DFT results

Q: What does RPBE//rev-vdW-DF2 give for cyclo[CCHCHCHCHCH]* → cyclo[CCCHCHCHCH]* + H* on Ru(101̄5) (remark: not checked against measurements)?
A: The ΔE_r (each adsorbed species calculated separately) is 0.03 eV.